Simulation summary

| Formula | Symmetry | System | Method | Remark | Result |
|---|---|---|---|---|---|
| GaInNSb | R3m, no. 160 | - | r2SCAN+rVV10 | doubtful | ⟨vF⟩ 11.42 10⁵ m/s |
| Al4As7Ga3 | R3m, no. 160 | R3m ordering, 14% unlike pairs | PET-OMat-S (machine-learned potential) | - | formation enthalpy -0.42 eV atom⁻¹ |
| Co5Fe2Ni | P4/mmm, no. 123 | - | PET-OMat-S (machine-learned potential) | - | lowest optical phonon frequency at Γ (imaginary shown as negative) 61.92 cm⁻¹ |
| CrLuO3 | Pnma, no. 62 | 9 GPa | PBE0 | not the ground state | computed band-gap energy 5.07 eV |
| AgW3 | P2/m, no. 10 | (010)-plane biaxial strain: +1% | DFT (PBEsol) | - | density of states within about 0.2 eV of the Fermi energy 0.715 states/eV per atom |
| Li2PtH4 | I4/mmm | - | DFT (PBEsol) | - | bulk modulus B 36 GPa |
| AsBiIP | P3m1, no. 156 | 1 GPa | PBE+D3 | - | density of states within about 0.4 eV of the Fermi energy 0.383 states/eV per atom |
| In4STe3 | Cmmm, no. 65 | (001)-plane biaxial strain: -0.8% | DFT (PBE) | doubtful: the gap is so narrow that the bands may be crossed or inverted | computed smallest valence-to-conduction band gap at the same k-point 0.065 eV |